DFT results

Al3Sc with 6% Hf substituted for Sc by PBE => antiphase boundary energy on the slip plane 503 mJ/m², γ_APB (cross-slip plane) 372 mJ/m², solute-induced Δa/a₀ -0.185 %
Th2AuSi3 in Imm2 by r2SCAN+rVV10 => formation energy from the elements -0.81 eV atom⁻¹